compound  space group  system  experimental value  functional  remark  result
zinc-blende Zn0.67Mg0.33O doped with 4.17% Na on the cation sublattice and compensated by 2.08% vacancies on the O sublattice  -  stress-free, Zn30Mg16Na2O47 SQS supercell, one configuration  -  HSE06 on r2SCAN+rVV10 geometries  this method missed its lab check  computed energy band gap (counting any defect levels) 2.91 eV
rock-salt SrO  No. 225  -  band gap = 5.77 eV  HSE06 on r2SCAN+rVV10 geometries  -  computed energy band gap 4.81 eV
perovskite SrTiO3 with 1 Al for Ti and 1 interstitial H in 8 formula units  -  lowest arrangement found, stress-free, space group P1  -  HSE06 on r2SCAN+rVV10 geometries  not checked against measurements  computed energy band gap 3.31 eV
wurtzite GaN with Mg on 12.5% of the cation sites and compensating vacancies on 4.17% of the N sites  -  stress-free, one quasi-random Ga42Mg6N46 cell  -  DFT-LDA  the same calculation in HSE06 missed its lab check  computed energy band gap (counting any defect levels) 0.49 eV
monoclinic ZrO2, space group P21/c, with Ti substituted on 9.38% of the cation sublattice  -  stress-free, Zr29Ti3O64 SQS supercell, one configuration  -  HSE06 on r2SCAN+rVV10 geometries  not checked against measurements  computed energy band gap (counting any defect levels) 4.63 eV
Ca-doped SrTiO3 perovskite (4 Ca replacing Sr per 8 f.u.)  -  single SQS, (111) film under 0% biaxial strain, space group P1  -  HSE06 on r2SCAN+rVV10 geometries  not checked against measurements  computed energy band gap 3.59 eV
cubic (B1) GaN with 6.25% Be on the cation sublattice and 2.08% compensating vacancies on the N sublattice  -  stress-free, Ga45Be3N47 SQS supercell, one configuration  -  DFT (PBEsol)  the same calculation in HSE06 missed its lab check  computed energy band gap (counting any defect levels) 0.98 eV
polar o-ZrO2 with 6.25% of the cations replaced by Ge  -  (001) film with ε_xx = ε_yy = -3% in the film plane, one Zr30Ge2O64 SQS supercell, homogeneous reversal, former spacer layers carrying the polarization afterwards and former polar layers acting as spacers  -  HSE06 on r2SCAN+rVV10 geometries  -  computed energy band gap (at the transition state) 5.50 eV